Calculated properties

When an O atom (bonded to 1 In and 2 Ga; 3.14 Å from the defect) at an O vacancy holding one H (charge -1; as H on metal; the missing O was bonded to 1 Ga and 2 Zn; nearest metals Zn at 1.6 Å, Ga at 1.7 Å, Zn at 2.1 Å, Zn at 2.8 Å and Zn at 3.7 Å) in reduced-density amorphous InGaZnO4 (ρ = 5.24 g cm⁻³) is calculated with r2SCAN (remark: such values missed their lab check; a learned potential made the glass; it may ionize in a larger cell; metals trap two of the electrons, and in HSE06 such forms are almost never as stable as charge +1), the quadrupole coupling C_Q of ¹⁷O is 5.37 MHz and the field-gradient asymmetry η is 0.36. We ran r2SCAN on the (F_i + Se_Si) complex in silicon-I (C1-symmetric defect with net charge +1) and found that its bond length F-Si (at the defect, 64-site cell, one k-point) is 1.619 Å and its net spin moment is 0 μB. We ran harmonic transition-state theory on r2SCAN+rVV10//rev-vdW-DF2 on the reaction Mo((CH3)3CNH)((CH3)3CN)(NH2)* → Mo((CH3)3CN)2(NH2)* + H* on Mo/N-terminated β-Mo2N(001) (remark: the same calculation in rev-vdW-DF2 missed its lab check on barriers; the program warned about an electronic state; the barrier may be too low, as DFT didn't follow the whole path) and found that its log10 of the forward rate constant in s⁻¹ (200 °C) is 6.9, its log10 of the forward rate constant in s⁻¹ (300 °C) is 8.2, its log10 of the forward rate constant in s⁻¹ (400 °C) is 9.1 and its log10 of the backward rate constant in s⁻¹ (300 °C, per site at unit coverages) is 3.9. When an O atom (bonded to 3 Ga at 1.85 to 1.95 Å) in amorphous-phase Ga2O3 (quenched structure 3, no defects) is calculated with LAK on r2SCAN geometries (remark: such values missed their lab check; a learned potential made the glass), the quadrupole coupling C_Q of ¹⁷O is 5.70 MHz. We ran CCSD(T)//ωB97X-D3(BJ) on the gas-phase dissociation SiMe2(NHMe) → SiMe(NHMe) + CH3 (remark: not checked against measurements) and found that its bond dissociation energy at 0 K is 1.96 eV. When surface-fluorinated rutile GeO2(110) (5.6 F_t and 5.6 F_br per nm²) is calculated with PBEsol ΔSCF on r2SCAN+rVV10 geometries (remark: its lab check passed, but had no case like this; a 3p hole stands in for the 3d one), the core-level Ge 3d5/2 binding energy (interior line, about 6 Å deep, from the vacuum level, calibrated to one measured line) is 39.44 eV. We ran ωB97M-V//r2SCAN+rVV10 on the reaction O-H* + Mo(MeCp)(CO)2(NO) → O-Mo(CO)2(NO)* + MeCpH (Mo(MeCp)(CO)2(NO) = dicarbonyl(methylcyclopentadienyl)(nitrosyl)molybdenum) on amorphous Al2O3 surface bearing 7.2 OH groups per nm² (in-plane cell area 1.11 nm²) (remark: r2SCAN+rVV10 missed its lab check on barriers; a higher saddle may lie on the way; crowded by its periodic images; one patch of a glass that a learned potential made; the slab has a lower form) and found that its activation barrier (from the adsorbed state) is 1.88 eV and its transition-state energy (relative to the separated reactants) is 0.62 eV. We ran PBEsol ΔSCF on r2SCAN+rVV10 geometries on an Al atom (bonded to 3 Cl, and to O of the surface) of intact adsorbed AlCl3 on SiO2(101) (α-cristobalite, OSiMe3: 2.4 nm⁻², OH: 2.4 nm⁻²) (adsorbed at an areal density of 0.61/nm²) (remark: not checked against measurements; one of several forms of this termination) and found that its core-level Al 2p3/2 binding-energy shift (relative to Al bonded to 3 Cl in gaseous AlCl3) is -2.38 eV. We ran HSE06 on the (H_i + H_i) complex in m-hafnium oxide (total spin moment of 1 μB in the -1 charge state and 0 μB in the -2 charge state, with a metastable structure in the -2 charge state) (remark: one charge is never the lowest (negative U); the pair isn't bound at some charges) and found that its mass-weighted displacement ΔQ between the charge states (-1/-2) is 4.69 amu^½ Å and its largest displacement of an atom between the charge states (-1/-2) is 0.96 Å. When a Cl atom (bonded to 3 Mo of the surface; one of 4 alike) of reacted Si2Cl6 (split into 2 × ClSi (on Mo) and 4 × Cl (on Mo)) on clean Mo(110) surface (adsorbed at an areal density of 0.89/nm²) is calculated with PBEsol ΔSCF on r2SCAN+rVV10 geometries (remark: not checked against measurements; other products may be lower), the core-level Cl 2p3/2 binding-energy shift (relative to Cl bonded to Si in gaseous Si2Cl6, after adding the adsorbate-free surface's work function) is -2.34 eV. When CHF3 adsorbed on amorphous Si3N4 with 4.3 NH2 and 4.3 NH per nm² (coverage 0.86 × 10¹⁴ cm⁻², molecular state) is calculated with r2SCAN+rVV10 (remark: one small patch, and a learned potential made the glass; the surface is metastable, as it has a lower form), the deformation energy of the surface is 0.05 eV, the deformation energy of the adsorbate is 0.02 eV, the interaction energy of the deformed adsorbate and surface is -0.64 eV, the nonlocal dispersion term of the adsorption energy is -0.19 eV, the zero-point energy change on adsorption is 0.02 eV and the highest harmonic wavenumber of the adsorbate is 3176 cm-1. When the gas-phase ion-pair formation e⁻ + SiH2(nBu) → SiH(nBu)⁺ + H⁻ + e⁻ is calculated with PBE0-D3(BJ)//ωB97X-D3(BJ) (remark: not checked against measurements), the thermochemical threshold energy at 0 K is 9.61 eV. We ran r2SCAN+SOC + Boltzmann transport on beta′-AgMg (remark: the same calculation in r2SCAN missed its lab check) and found that its electron mean free path at 295 K, as ρλ over the phonon-limited resistivity is 24.8 nm and its current-weighted electron mean free path at 295 K is 26.1 nm. We ran r2SCAN+rVV10 on the reaction HfCl4 → HfCl3* + Cl* at a full inhibitor layer of benzaldehyde (bound by benzaldehyde → C7H5O* + ½ H2; 2.5 per nm²) on clean Ru(0001) surface (in-plane cell area 1.57 nm²) (remark: not checked against measurements; the inhibitors move aside, over an unknown barrier) and found that its transition-state energy (relative to the separated reactants) is 0.04 eV, its activation barrier (from the adsorbed state) is 1.35 eV, its shift of the transition-state energy by the inhibitor (inhibited less uninhibited surface, each at its best site) is 2.86 eV and its reaction energy (from the separated reactants to the adsorbed products) is -0.81 eV. When the aqueous conversion of [Cu(SO3)(H2O)3] (square pyramidal, doublet, ligand bound by 2 O) to [Cu(SO3)(H2O)4] (trigonal bipyramidal, doublet, ligand bound by 1 S) (balanced by liquid water; ligand, in any protonation state: sulfite) is calculated with PBE0-D3(BJ)/SMD//B3LYP-D4 with no outer waters (remark: not checked against measurements), the standard Gibbs energy change at 25 °C is 6.6 kJ/mol. We ran r2SCAN+rVV10 on an individual Cu adatom on a one-atom-thick Pd overlayer lattice-matched to its Cu(100) substrate (remark: not checked against measurements; a lower route may have been missed; the adatom is partly embedded, or the surface buckles under it; probably depends on the cell's size; the added element's arrangement is assumed) and found that its barrier for exchange with a surface atom is 1.053 eV.